Simulation summary

r2SCAN, with faces that a learned potential relaxed and DFT didn't predicts that hexagonal LuRh6Ge4 (space group P-6m2) has an E_form of a 5 nm particle from MLFF-relaxed slabs not re-relaxed in DFT of -0.498 eV/atom.
r2SCAN, with faces that a learned potential relaxed and DFT didn't gives BaRu2Ge2 (space group Fddd) an E_form of a 5 nm particle from MLFF-relaxed slabs not re-relaxed in DFT of -0.292 eV/atom.